(11-20)-oriented ORb2 surface (R-3m), 8.3 Å thick
functional: AM05
electron affinity: 0.52 eV

Cd4HgS4Te (Cm), (010) surface, 6.3 Å film
functional: hybrid DFT (HSE06)
electron affinity: 3.78 eV

(010)-oriented Cl2CsFHg surface (P2_1/m), 9.0 Å thick
functional: MS-B86bl
remark: doubtful: the cells may differ in a second way, such as a distortion that only some of them made, so their differences needn't come from the stated change
electron affinity: 3.06 eV

CsLuTe2 (P63/mmc), (11-20) surface, 6.6 Å film
functional: DFT (r2SCAN)
electron affinity: 2.53 eV

(001)-oriented Bi2O6S surface (C2/c), 3.9 Å thick
functional: HISS
electron affinity: 1.99 eV

Se4SnZr, two-dimensional (2D) nanosheet
functional: DFT (r2SCAN)
electron affinity: 5.57 eV

(010)-oriented F6In2Ti surface (C2/m), 7.5 Å thick
functional: hybrid DFT (HSE06)
electron affinity: 3.86 eV

(11-20)-oriented F6FrOs surface (R-3), 8.1 Å thick
functional: DFT-PBEsol
electron affinity: 5.36 eV

MgBeZn2O4 (I-42m), (100) surface, 6.6 Å film
functional: BEEF-vdW
electron affinity: 5.94 eV

(010)-oriented GaO surface (Immm), 6.0 Å thick
functional: SCAN+rVV10
electron affinity: 3.20 eV

ilmenite-type MgGeO3 (R-3), (10-11) surface, 12.3 Å film
functional: DFT-PBEsol
electron affinity: 3.47 eV

RbBa2TaO5 (Immm), (010) surface, 12.9 Å film
functional: DFT (LDA)
electron affinity: 2.44 eV

(11-20)-oriented BaO6PtRu surface (P312), 5.3 Å thick
functional: optB88-vdW
electron affinity: 5.58 eV

(11-20)-oriented KO2Y surface (P6_3/mmc), 3.4 Å thick
functional: DFT (LDA)
electron affinity: 1.72 eV

(001)-oriented F6FeLa surface (Fm-3m), 8.5 Å thick
functional: hybrid DFT (HSE06)
electron affinity: 4.69 eV

(001)-oriented MgS2 surface (Pa-3), 15.2 Å thick
functional: LAK
electron affinity: 2.85 eV